{"compound": "CuLiO6V2", "space_group": "R3, rhombohedral", "system": "temperature: 300, bands: hse06, carriers: electrons, doping: 19", "method": "AMSET without the carriers' screening of phonons (r2SCAN's bands fitted to HSE06's, with spin-orbit coupling)", "μ_n at 300 K from AMSET [cm² V⁻¹ s⁻¹]": 11, "AMSET-calculated n-type mobility at 300 K along the axis with the second-highest mobility [cm² V⁻¹ s⁻¹]": 16, "relative contribution of polar optical phonons to electron scattering in the pure crystal at 300 K [%]": 88, "electron POP scattering rate at 300 K (undoped crystal) [per ps]": 54.9, "AMSET-calculated mobility at 300 K for an electron concentration of 10¹⁹ cm⁻³ [cm² V⁻¹ s⁻¹]": 8, "electrical conductivity at an electron concentration of 10¹⁹ cm⁻³ and 300 K (AMSET) [S/cm]": 13}